Calculated properties

r2SCAN + a Boltzmann size-effect model run on CsCl-type OsAl, (001)-oriented single crystal, current in the (001) plane at 90° to [100], completely diffuse boundary scattering at the surfaces (remark: not checked against measurements; its bulk resistivity comes from a calculation that missed its lab check) finished: resistivity of a 5 nm wide square wire at 295 K = 13.8 μΩ·cm, resistivity of a 10 nm wide square wire at 295 K = 10.1 μΩ·cm, resistivity of a 20 nm wide square wire at 295 K = 8.17 μΩ·cm
r2SCAN + a Boltzmann size-effect model run on L10 TiGa, (001) single crystal, transport along [100], fully diffuse surface scattering (p = 0) (remark: not checked against measurements; its bulk resistivity comes from a calculation that missed its lab check) finished: resistivity of a 5 nm wide square wire at 295 K = 21.3 μΩ·cm, resistivity of a 10 nm wide square wire at 295 K = 16.7 μΩ·cm, resistivity of a 20 nm wide square wire at 295 K = 14.3 μΩ·cm